Calculated properties

| formula | case | method | remark | result |
|---|---|---|---|---|
| gaseous AlH3(thf)⁻ | doublet, in loosely held pieces, anion of: trihydrido(tetrahydrofuran)aluminium | ωB97X-D3(BJ) | the ion is at best metastable | ZPVE 3.701 eV |
| H interstitial defect in amorphous InGaZnO₄, cooling rate = 3 K/ps | mean across sites | HSE06 (relaxed in HSE06) | a learned potential made the glass; not checked against measurements; only 11 of 32 sites gave a value; in r2SCAN it would probably ionise first at some sites; a larger cell would probably lower r2SCAN's barrier at most sites | lowest single-hop barrier from metal-bound H to hydroxyl, charge state -1 1.16 eV |